p(2×1)-O/Mo(110) (0.5 ML, threefold hollow), reacted HBr (split into Br (on Mo) and H (on Mo)), surface coverage 0.89 nm⁻² by r2SCAN on r2SCAN+rVV10 geometries (remark: other products may be lower) → work function of the adsorbate-covered surface 5.14 eV